Simulation summary

[PBEsol ΔSCF on r2SCAN+rVV10 geometries] bare TiN(111), ending in Ti, surface Ti atom (bonded to 3 N, and to O of the adsorbate; level with the adsorbate-free surface's top heavy atom; one of 6 alike) beside reacted RuO4 (split into Ru (on Ti) and 4 × O (on Ti)), coverage 1.08 per nm² (remark: its lab check passed, but had no case like this; its calibration, in a metal, may not carry over; other products may be lower): EB(Ti 2p3/2) (EF = 0, calibrated to one experimental line) = 454.45 eV
[PBEsol ΔSCF on r2SCAN+rVV10 geometries] TiO2(001) (anatase, hydroxylated, terminal OH at 4.7 nm⁻²), surface Ti atom (bonded to 5 O, and to F of the adsorbate; 1.7 Å below the adsorbate-free surface's top heavy atom; Ti-O 1.75 to 2.14 Å, Ti-adsorbate F 2.03 Å) beside intact adsorbed MoF6, coverage 0.78 per nm² (remark: its lab check passed, but had no case like this; the real surface's full reconstruction is left out; its calibration, in a metal, may not carry over; at best metastable, as a reacted form is lower; less sure for a transition metal in a compound): Ti 2p3/2 core-level binding energy (CLBE, from the surface's pre-adsorption vacuum level, aligned to one measured peak) = 463.07 eV